Simulation summary

Crystal  Symmetry  System  Theory  Remark  Result
Ba2MnNbO6  Fm-3m  -  PET-OMat-S (machine-learned potential)  not the ground state  volume 14.0 Å³/atom
Al4SnSiTe2  I-4  on the lattice of Al4SnSiSe2  HSE06  -  computed band gap 1.26 eV
PtVHf₂  P4/mmm, no. 123  -  BEEF-vdW  doubtful: differences from other cells or methods may come from unequal k-meshes, smearings or other settings  shear modulus (Hill average) 56.72 GPa; Young's modulus (Hill average) 151.9 GPa; elastic constant C11 205.6 GPa; elastic constant C12 148.8 GPa; elastic constant C13 119.9 GPa; elastic constant C33 226.3 GPa
Nb₂Ta₅  I4/mmm, no. 139  -  r2SCAN  -  volume 18.1 Å³/atom